## alpha-quartz SiO2 in P3221, C on O's site next to Mg on Si's site, charge -1, spin 1/2, about C1 symmetry, nucleus: O with 1 C at 1.40 Å and 1 Si at 1.60 Å, 1.4 Å from the atom with the most spin
r2SCAN on HSE06 geometries results
remark: in a test radical the isotropic part was over 25% off the all-electron value
¹⁷O A_iso: -25.8 MHz
anisotropic ¹⁷O hyperfine coupling constant b (A∥ = a + 2b): -16.4 MHz